Na2CaNb4O8 [P-62m] | HSE06 | total magnetic moment per atom: 0.0 μ_B/atom
Cu3GeO4 [C2/m] | r2SCAN+U (remark: the magnetic order is undecided) | total magnetic moment per atom: 0.1 μ_B/atom
LaCu3FeHfTi2O12 [P-1] | r2SCAN+U | total magnetic moment per atom: 0.1 μ_B/atom
Zn2SnSiN4 [Pc] | r2SCAN | total magnetic moment per atom: 0.0 μ_B/atom
Tl2AgAl3Si3O12 [P63] | r2SCAN | total magnetic moment per atom: 0.0 μ_B/atom
AcTa2O6 [Cmcm] | r2SCAN+rVV10 | total magnetic moment per atom: 0.0 μ_B/atom
LaPr(BO3)2 [P21/m] | HSE06 (remark: 4f moments left out) | total magnetic moment per atom: 0.0 μ_B/atom
ZrTiN [Pmmn] | r2SCAN | total magnetic moment per atom: 0.0 μ_B/atom